{"formula": "AlOs", "sg": "Pm3̄m, no. 221", "case": "Br at a vacancy trap on the Al sublattice, Br with 8 Os and 6 Al neighbors", "xc": "r2SCAN+rVV10 on rescaled r2SCAN geometries", "remark": "not checked against measurements; the small cell strains the interstitial, raising its energy; the lone vacancy reconstructs, with one Os atom moved from its own site to a site of Al", "binding energy of interstitial Br to the vacancy (positive if they attract, without zero-point energy) [eV]": 6.09, "binding energy of interstitial Br to the vacancy (positive if they attract, with zero-point energy from r2SCAN) [eV]": 6.12}